r2SCAN run on Zr2PdZn16 [R3m] finished: imaginary dielectric function ε2 (interband only) at 3 eV = 24, imaginary dielectric function ε2 (interband only) at 5 eV = 7.9